Simulation summary

At the scalar-relativistic r²SCAN level, the vanadium–copper neutral-atom pair in isolation (lowest electronic state found, classical scattering by the repulsive part of the potential, V striking Cu at rest, by laboratory energy) (remark: not checked against measurements) shows a nuclear stopping cross section (at 180 eV) of 283 eV Å², a nuclear stopping cross section (at 540 eV) of 519 eV Å², a nuclear stopping cross section (at 1802 eV) of 922 eV Å² and a nuclear stopping cross section (at 5405 eV) of 1450 eV Å².

According to ωB97M-V/SMD//B3LYP-D4, the third transition state in the aqueous cleavage of the Si-N bond of Si(NH2)2F-NHSiH3 (a cluster model of silicon nitride) by acid hydrolysis with H3O⁺ (3 further explicit waters, etchant at 1 mol/L, associative path; at this point: 2 H transfers) has a Si-N Wiberg bond order (bond to the leaving group) of 0.78, an intrinsic atomic orbital charge on the central Si of 1.82 e and an intrinsic atomic orbital charge on the leaving N of -1.18 e.

At the ωB97M-V//ωB97X-D3(BJ) level, gaseous SbMe2(NCO) (name: (isocyanato)dimethylantimony) shows a Sb 5p share of the extra electron's orbital in the relaxed anion of 78 %, a N 2p share of the extra electron's orbital in the relaxed anion of 7 % and a root-mean-square radius of the extra electron's orbital in the relaxed anion of 2.2 Å.

According to r²SCAN-D4//ωB97X-D3(BJ), the gas-phase dissociative ionization e⁻ + Ta(NtBu)(NMe2)3 → Ta(NMe2)3⁺ + NtBu + 2 e⁻ (remark: not checked against measurements) has a thermochemical threshold energy at 0 K of 10.83 eV.

At the LDA on r²SCAN+rVV10 geometries level, a shorted capacitor of wurtzite Al0.67Sc0.33N (0001) between V-ended VN(111) electrodes (8 cation planes thick, ordered alloy with zigzag chains of the rarer cation, rock-salt VN strained to fit the film, abrupt single-domain model) (remark: the same calculation in r2SCAN+rVV10 missed its lab check; an electrode reconstructed; includes any change in the interface's bonding) shows a change in the electron barrier on polarization switching (pointing away from the electrode minus toward it) of -0.67 eV.

At the BEEF-vdW on rev-vdW-DF2 geometries level, an ordered monolayer of the phosphonic acid C12H11O3P (R-PO(OH)2 → RPO3H* + H*, R = biphenyl-4-yl, H* on a surface anion) on Al2O3(0001) (α phase, clean surface) (3.41 molecules per nm², 2 per cell) (remark: this kind of calculation missed its lab check; such changes were mostly too negative; protons moved, so the layer isn't quite the equation's product; includes a rearrangement of the surface) shows a change in work function on coating (the step in the vacuum level, with no band bending) of -1.12 eV.

According to GGA-PBEsol, the band of the O-H stretch of OH bonded to Si (2 modes per cell) at the reacting site before the step O-H* + SiMe2(NMe2)2 → O-SiMe(NMe2)2* + CH4 on a-SiO2 (4.1 OH/nm²) (1.5 nm² cell) (remark: one small patch, and a learned potential made the glass) has a mean length of the stretching bonds of 0.970 Å.

According to r²SCAN+rVV10, SiMe3F adsorbed on hydroxylated monoclinic ZrO2(-111), with 4.5 bridging OH per nm² (coverage 0.75 per nm², intact) (remark: at best metastable, as a reacted form is lower in r2SCAN+rVV10) has a shortest bond from adsorbate F to surface Zr of 2.38 Å, a largest change in Si-F bond length on adsorption of 0.033 Å and a largest change in Si-C bond length on adsorption of -0.010 Å.